Simulation summary

We ran HSE06 on r²SCAN+rVV10 geometries on a freestanding (011)-oriented HfO<sub>2</sub> thin film 8 cation layers thick, cut from the ferroelectric orthorhombic Pca2_1 phase (c as polar axis, positive polar surface decorated with F⁻ and negative one with H⁺, areal density 1 per 37 Å² each) (remark: not checked against measurements; the bare film is only metastable) and found that its ΔE<sub>rxn</sub> per pair of charges added to the faces (clean-slab reference, HF consumed, exothermic if negative) is -3.349 eV. We ran HSE06 on r²SCAN+rVV10 geometries on a freestanding (001)-oriented ZrO<sub>2</sub> thin film 6 cation layers thick, cut from the ferroelectric orthorhombic Pca2_1 phase (polar axis ∥ c, 1×2 cell (53 Å²), F⁻ added on the (+) face and O→F substitution on the (−) face, 1 each per cell) (remark: not checked against measurements; includes the effect of the field from its faces' net charge; rough, as the bare film leaves this phase) and found that its energy change relative to the clean slab per surface charge pair added, with HF uptake and H<sub>2</sub>O release (negative if favourable) is -0.366 eV. When a freestanding Hf<sub>0.5</sub>Zr<sub>0.5</sub>O<sub>2</sub> membrane with (100) faces and 8 cation layers, derived from the tetragonal P42/nmc polymorph (indexed on a 3.6 × 3.6 × 5.2 Å cell, Hf and Zr in alternate planes, with 1 × (3 O replaced by 2 N) on each face per 37 Å² cell) is calculated with r²SCAN on r²SCAN+rVV10 geometries (remark: not checked against measurements; the bare film is only metastable; it may have no barrier to the lower form; only metastable), the energy to replace 3 O of the bare film with 2 N, using NH<sub>3</sub> and producing H<sub>2</sub>O (negative if favored) is 4.423 eV.